We ran LDA on Pb2Sn2Se3Te (P4/mmm) and found that its volume is 27.8 Å³/atom.